First-principles data

Task: estimate the binary-encounter-Bethe (BEB) theory on G0W0 levels//ωB97X-D3(BJ) result for gaseous GeBr2I2 (name: dibromodiiodogermane) (remark: this method missed its lab check).
Answer: maximum total ionisation cross section by electron impact 22.5 Å²